DFT results

dhcp Y [P63/mmc] was studied in DFT-r2SCAN, where its shortest Y–Y distance equals 3.62 angstrom. rhombohedral hafnium titanium nitride HfTiN2 [R-3m] was studied in DFT-r2SCAN, where its L* value equals 89, its redness (a*) equals -2, its b* value equals 26 and its chroma C* equals 26. Within DFT-r2SCAN, trigonal CsRuP2O8 [P-3] is found to have an energy separation to the next valence band of the same spin of 0.24 eV. Within r2SCAN+U, orthorhombic CoNa2GeO4 [Pmn2_1] is found to have a modulus of elasticity in shear of 16.1 GPa, a Young's modulus of 45.2 GPa, a Poisson ratio of 0.41, a crystal density of 3.77 g/cm3, a bulk modulus (K) of 79.1 GPa and an A_U of 16. Within DFT-r2SCAN, sinnerite (Cu6As4S9) is found to have a CBM effective mass of 0.96 m₀. Bi2IrO6 [P42/mnm] was studied in DFT-r2SCAN, where its net spin moment equals 0.00 μB per atom. Within DFT-HSE06, monoclinic C15H13N3O4 [P2_1] is found to have a computed lowest direct bandgap of 2.60 eV and a computed energy gap including spin-orbit interaction of 2.54 eV. Y3RuIn3Ge2 [P-62m] was studied in DFT-r2SCAN, where its ratio of absorption cross-section to particle volume for a small sphere suspended in water at wavelengths of 400 to 700 nm equals 9.1 μm²/μm³ and its ratio of absorption cross-section to particle volume for a small sphere suspended in water at wavelengths of 700 to 1350 nm equals 3.4 μm²/μm³. Within DFT-HSE06, triclinic FeH10C8O12 [P-1] is found to have a computed lowest direct bandgap of 2.86 eV. tetragonal strontium platinum aluminum germanide Sr2Pt3Al4Ge [P-4m2] was studied in DFT-r2SCAN, where its hyperbolic window width equals 0.00 eV and its interband ε_2 averaged over 800–2500 nm equals 35. Within DFT-r2SCAN, monoclinic K2PF6Br [C2/m] is found to have an atomic volume of 18.4 A^3/atom. orthorhombic Y2CuSn4 intermetallic [Amm2] was studied in DFT-r2SCAN, where its average Bader volume of Y equals 17.7 Å3, its average Bader volume of Cu equals 16.9 Å3 and its average Bader volume of Sn equals 29.7 Å3. orthorhombic TaPd5Pt2 intermetallic [Pbam] was studied in DFT-r2SCAN, where its hyperbolic window width equals 0.00 eV and its interband ε_2 averaged over 800–2500 nm equals 60. Within DFT-r2SCAN, Ba2CaB2S6 [C2/m] is found to have a modulus of elasticity in shear of 18.4 GPa, a Young's modulus of 48.2 GPa, a Poisson ratio of 0.31, a crystal density of 3.30 g/cm3, a bulk modulus (K) of 40.4 GPa and an A_U of 2.9. tetragonal MnRhIr2 intermetallic [P4/mmm] was studied in DFT-r2SCAN, where its resistivity × MFP, worst axis equals 8.20 ×10⁻¹⁶ Ω m². Within DFT-r2SCAN, rhombohedral strontium palladium gallium arsenide Sr2Pd6GaAs [R-3m] is found to have an imaginary part of the dielectric constant due to interband transitions at 0.5 eV of 40, an imaginary part of the dielectric constant due to interband transitions at 0.75 eV of 50, an imaginary part of the dielectric constant due to interband transitions at 1 eV of 39, an imaginary part of the dielectric constant due to interband transitions at 1.25 eV of 26, an imaginary part of the dielectric constant due to interband transitions at 1.5 eV of 20 and an imaginary part of the dielectric constant due to interband transitions at 2 eV of 16. monoclinic CrMn2Fe6 intermetallic [C2/m] was studied in DFT-r2SCAN, where its number of 3d electrons per chromium atom in filled states equals 4.9, its mean energy of the filled chromium 3d states measured from the Fermi level equals -2.93 eV, its number of 3d electrons per manganese atom in filled states equals 5.8, its mean energy of the filled manganese 3d states measured from the Fermi level equals -2.20 eV, its number of 3d electrons per iron atom in filled states equals 6.8 and its mean energy of the filled iron 3d states measured from the Fermi level equals -2.41 eV. Within r2SCAN+rVV10, orthorhombic potassium copper telluride K2Cu2Te5 [Cmcm] is found to have a compression modulus of 28 GPa. thiospinel copper thiochromite was studied in DFT-r2SCAN, where its real part of the dielectric constant at a wavelength of 633 nm equals 11 and its imaginary dielectric function ε_2(633 nm) equals 5.8. rhombohedral actinium bismuth iodide Ac2BiI2 [R-3m] was studied in r2SCAN+rVV10, where its computed energy band gap equals 0.00 eV. CuSCN [P63mc] was studied in DFT-r2SCAN, where its number of 3p electrons per sulfur atom in filled states equals 4.4 and its centre of gravity of the occupied S 3p states with respect to the top of the valence band equals -5.26 eV. monoclinic scandium plutonium oxide ScPuO5 [C2/c] was studied in DFT-r2SCAN, where its effective electron mass at 18° to the c direction equals 2.9 m₀, its electron m* (∥ b) equals 3.3 m₀ and its effective electron mass at 18° to the a* axis equals 5.9 m₀. Within DFT-r2SCAN, rhombohedral SrNiIr2Ga4 intermetallic [R-3m] is found to have a plasma energy ħω_p of 4.62 eV, a Fermi-surface rms average of v_F of 6.03 ×10⁵ m/s, a ρλ of 16.2 ×10⁻¹⁶ Ω m², a minimum unscreened plasma frequency of 1.89 eV, a maximum plasma frequency of 5.50 eV and a ρλ product along the best axis of 12.2 ×10⁻¹⁶ Ω m². orthorhombic Ti4Nb4Al intermetallic [Fmmm] was studied in DFT-r2SCAN, where its compression modulus equals 126 GPa.